Within AM05, triclinic Mg3ZnPb2S4Se2 (space group P1, no. 1) (remark: doubtful: the result may have an error that comes from the set-up or the analysis) is found to have an electron effective mass m* of 0.46 m₀.

Within r2SCAN+D3(BJ), C5H13Cl3N2Zn (space group P21) (at 6 GPa) is found to have an electron effective mass m* of 1.41 m₀.

Within vdW-DF-cx, tetragonal SbOBr (space group P4/nmm, no. 129) (+4.5% (001) biaxial strain) (remark: doubtful: it relaxed to a cell whose proportions differ from the given one's by over 8%) is found to have an electron effective mass m* of 0.46 m₀.

triclinic CH3N3O2S (space group P-1, no. 2) (uniaxial [001] strain of +1%) was studied in rVV10, where its electron effective mass m* equals 4.59 m₀.

Within r2SCAN, tetragonal In2Al3As4Bi (space group I-4m2, no. 119) is found to have an electron effective mass m* of 0.06 m₀.

orthorhombic ZrGeSeTe3 (space group Cmc2_1, no. 36) was studied in r2SCAN+D3(BJ), where its electron effective mass m* equals 0.43 m₀.

Within EV93, trigonal InGa3Al4N8 (space group P3m1, no. 156) (+2.25% [0001] uniaxial strain, lateral dimensions fixed) is found to have an electron effective mass m* of 0.31 m₀.

Within rev-vdW-DF2, orthorhombic SnO (space group Pmn2_1, no. 31) (remark: doubtful: the differences between the cells may be largely numerical noise or rounding) is found to have an electron effective mass m* of 0.34 m₀.